Calculations on BaFeSO6 (space group P312) with SevenNet-l3i5 (machine-learned potential) yield a bulk modulus K of 95 GPa.